DFT results

compound & symmetry & functional & result \\
\hline
Sc$_2$ZnO$_4$ spinel & - & DFT (PBEsol) & shear modulus (Hill average) 76.96 GPa; Young's modulus (Hill average) 199.3 GPa; elastic constant C11 241.6 GPa; elastic constant C12 122.0 GPa \\
mercury thallium lead bromide HgTl$_2$PbBr$_4$ & C2/m & DFT (PBEsol) & shear modulus (Hill average) 7.35 GPa; Young's modulus (Hill average) 19.53 GPa; Poisson's ratio (Hill average) 0.328; longitudinal speed of sound in a polycrystal 1.982 km/s; transverse speed of sound in a polycrystal 1.003 km/s; elastic Debye temperature 105.2 K \\